Computed values

When a neutral vacancy on the magnesium sublattice (V(Mg)) in LiNbO3-type MgSiO3 (periodic cell with 40 atoms) is calculated with r2SCAN, the avg. 1NN radial relaxation around the defect (+ outward, − inward) is 0.091 Å and the greatest distance moved by any host atom is 0.168 Å.